Crystal & System & Method & Remark & Result \\
\hline
amorphous HfO2 with 6.7 OH per nm² & O atom (in C6H17HfN2O; bonded to H and Hf; donating an H bond to O) of the adsorbed product of the step O-Hf(NEtMe)3* + H2O → O-Hf(NEtMe)2(OH)* + HNEtMe (earlier: Hf(NEtMe)4 binds at O-H and loses NEtMe as HNEtMe), coverage 0.84 per nm² & PBEsol ΔSCF on r²SCAN+rVV10 geometries & its lab check passed, but had no case like this; one small patch, and a learned potential made the glass; the product may have lower forms & binding energy E$_b$ of the oxygen 1s level with respect to the vacuum level of the surface without adsorbates (calibrated to one measured line) 535.23 eV; O 1s relative binding energy (substrate line set to zero) 0.72 eV \\
amorphous SiO2 with 4.1 OH per nm² & O atom (in C2H7O3Si; bonded to C and Si) of the adsorbed product of the step O-Si(OMe)3* + H2O → O-Si(OH)(OMe)2* + MeOH (earlier: Si(OMe)4 binds at O-H and loses OMe as MeOH), coverage 0.69 per nm² & HSE06 ΔSCF on r²SCAN+rVV10 geometries & its lab check passed, but had no case like this; one small patch, and a learned potential made the glass; the surface is metastable, as it has a lower form; the product may have lower forms & binding energy E$_b$ of the oxygen 1s level with respect to the vacuum level of the surface without adsorbates (calibrated to one measured line) 538.01 eV; O 1s relative binding energy (substrate line set to zero) -0.16 eV \\
hydroxyl-terminated α-Al$_2$O$_3$(0001) at a bridging OH coverage of 15.3 nm⁻² & surface O atom (bonded to 2 Al, and to Si of the adsorbate; level with the adsorbate-free surface's top heavy atom; one of 2 alike) beside the adsorbed product of the step O-H* + O-SiH(NMe2)2* → (O)2SiH(NMe2)* + HNMe2 (earlier: SiH(NMe2)3 binds at O-H and loses NMe2 as HNMe2), coverage 0.73 per nm² & PBEsol ΔSCF on r²SCAN+rVV10 geometries & its lab check passed, but had no case like this; the product may have lower forms & binding energy E$_b$ of the oxygen 1s level with respect to the vacuum level of the surface without adsorbates (calibrated to one measured line) 535.10 eV; O 1s relative binding energy (substrate line set to zero) 0.76 eV \\
hydroxylated monoclinic ZrO$_2$($\bar{1}$11) surface (4.5 bridging OH/nm²) & surface O atom (bonded to Zr, and to Zr of the adsorbate; accepting an H bond from O; 0.4 Å above the adsorbate-free surface's top heavy atom) beside the adsorbed product of the step O-Zr(NMe2)3* → O-Zr(NMe2)(NMeCH2)* + HNMe2 (earlier: Zr(NMe2)4 binds at O-H and loses NMe2 as HNMe2), coverage 0.75 per nm² & PBEsol ΔSCF on r²SCAN+rVV10 geometries & its lab check passed, but had no case like this; the product may have lower forms & binding energy E$_b$ of the oxygen 1s level with respect to the vacuum level of the surface without adsorbates (calibrated to one measured line) 534.54 eV; O 1s relative binding energy (substrate line set to zero) -0.29 eV \\
bare MgO(100) surface & surface O atom (bonded to 5 Mg, and to B of the adsorbate; 0.3 Å above the adsorbate-free surface's top heavy atom) beside reacted B2H6 (rearranged), coverage 0.71 per nm² & r²SCAN ΔSCF on r²SCAN+rVV10 geometries & its lab check passed, but had no case like this; other products may be lower & binding energy E$_b$ of the oxygen 1s level with respect to the vacuum level of the surface without adsorbates (calibrated to one measured line) 535.68 eV; O 1s relative binding energy (substrate line set to zero) 1.81 eV; O 1s XPS shift due to initial-state effects, measured from the substrate's own peak 1.63 eV; screening component of the substrate-referenced oxygen 1s binding-energy shift 0.18 eV \\
Si(100)-(2×1), with one OH and one H on each dimer, and every OH on the same side of the row & O atom (in C4H12O4Ti; bonded to C and Ti, and to Si of the surface) of reacted Ti(OMe)4 (turned into C4H13O5Ti (with OH from the slab, on Si)), coverage 0.85 per nm² & PBEsol ΔSCF on r²SCAN+rVV10 geometries & its lab check passed, but had no case like this; the surface is metastable, as it has a lower form; other products may be lower & binding energy E$_b$ of the oxygen 1s level with respect to the vacuum level of the surface without adsorbates (calibrated to one measured line) 537.04 eV \\
hydroxylated hexagonal La2O3(0001), with 10.0 OH per nm² & surface O atom (bonded to H and 2 La; 0.2 Å above the adsorbate-free surface's top heavy atom) beside reacted XeF2 (split into Xe (with no bond to the surface) and 2 × F (on La)), coverage 0.83 per nm² & r²SCAN ΔSCF on r²SCAN+rVV10 geometries & its lab check passed, but had no case like this; one of several forms of this termination; the surface is metastable, as it has a lower form; other products may be lower; a little less sure, as it converged slowly & binding energy E$_b$ of the oxygen 1s level with respect to the vacuum level of the surface without adsorbates (calibrated to one measured line) 534.10 eV \\
hydroxylated (0001) surface of wurtzite ZnO with 5.6 bridging OH groups per nm² & O atom (in C4H10AlO; bonded to C and Al, and to Zn of the surface) of the adsorbed product of the step O-H* + AlMe2(OiPr) → O-AlMe(OiPr)* + CH4, coverage 0.92 per nm² & r²SCAN ΔSCF on r²SCAN+rVV10 geometries & its lab check passed, but had no case like this; the slab has an unscreened polarization field; the slab's own field lowers the top's lines by roughly 0.2 eV against the substrate's; the product may have lower forms & binding energy E$_b$ of the oxygen 1s level with respect to the vacuum level of the surface without adsorbates (calibrated to one measured line) 534.77 eV; O 1s relative binding energy (substrate line set to zero) 1.49 eV; O 1s XPS shift due to initial-state effects, measured from the substrate's own peak 0.52 eV \\
slab of orthorhombic Hf$_{0.5}$Zr$_{0.5}$O$_2$ between the (001) faces of two tungsten electrodes & O atom (bonded to 2 Zr at 2.02 to 2.15 Å and 1 Hf at 2.29 Å; 2.1 Å from the defect's centre; 4.0 Å into the orthorhombic Hf0.5Zr0.5O2 from the electrode's outer plane that the polarization points towards) at an O vacancy (2.0 Å into the orthorhombic Hf0.5Zr0.5O2 from the electrode's outer plane that the polarization points towards) in a stack & LAK ΔSCF on r²SCAN geometries & atoms' shifts narrowly missed their lab check; one small model of the interface; the oxide's binding energies are probably too high & O 1s CEBE (zero at E$_F$, scale calibrated to one measured line) 530.61 eV \\
hydroxylated anatase TiO2(001), with 4.7 terminal OH per nm² & surface O atom (bonded to H and 2 Ti; 1.2 Å below the adsorbate-free surface's top heavy atom) beside intact adsorbed Hf(OMe)4, coverage 0.78 per nm² & PBEsol ΔSCF on r²SCAN+rVV10 geometries & its lab check passed, but had no case like this; the real surface's full reconstruction is left out & binding energy E$_b$ of the oxygen 1s level with respect to the vacuum level of the surface without adsorbates (calibrated to one measured line) 536.76 eV; O 1s relative binding energy (substrate line set to zero) 1.08 eV \\